Formula  System  Functional  Remark  Result
α-cristobalite SiO2(101) with 4.9 single silanols per nm²  band of the skeletal bend at CH bonded to two C and Hf (mixed with the bend of CH bonded to two C and Hf; skeletal bend at HfH bonded to five C, N and O; the higher in wavenumber of 2 such; 2 modes per cell) at the reacting site after the step O-Hf(C5H5)(NMe2)2* → O-HfH(C5H5)(NMe2)* + MeN=CH2 (earlier: HfCp(NMe2)3 binds at O-H and loses NMe2 as HNMe2), 1.6 nm² cell  r2SCAN+rVV10  the product may have lower forms  weight of the assigned motion in the band 49 %
amorphous phase of InGaZnO₄ (3 K/ps quench)  O atom (bonded to 1 In, 1 Ga and 1 Zn; to 1 In and 1 Ga without the defect; 3.05 Å from the defect) at an O vacancy (charge 0; the missing O was bonded to 2 In, 1 Ga and 1 Zn; nearest metals Ga at 1.5 Å, Zn at 1.8 Å, In at 2.0 Å, In at 2.5 Å and Zn at 3.3 Å)  r²SCAN  not checked against measurements; a learned potential made the glass; with the core hole its sign may differ  initial-state O 1s core-level shift (CLS) from the mean O binding energy in the defect-free film -0.50 eV; initial-state ΔBE(O 1s) vs. the same atom without the defect 0.15 eV